| formula | system | theory | remark | net spin moment of the cell at charge +1 [μB] | d_min of the H atom (bond to C, q = +1) [Å] | IAO charge on the hydrogen atom (q = +1) [e] |
|---|---|---|---|---|---|---|
| interstitial hydrogen close to the interface of nitridated SiO2 on the polar faces of 4H-SiC | 2.1 Å into the 4H-SiC from interface 2, the C face, (000-1), of 4H-SiC against nitrided SiO2, bonded to 1 C at charge +1, bonded to 1 C at charge -1 | DFT-HSE06 | one site in one model | 0.00 | 1.089 | 0.12 |